First-principles data

H2O adsorbed on Mo(110)-(2×1)-O with 0.5 ML O in threefold hollows, molecular adsorption, coverage 0.89 nm⁻²
functional: RPBE
shortest adsorbate–surface O–Mo distance: 2.46 Å

one titanium atom on an unsupported, defect-free hexagonal bilayer of SiO2, transition-state structure for through-plane migration across the sheet
functional: r²SCAN+rVV10
sheet distortion energy (E_dist): 0.36 eV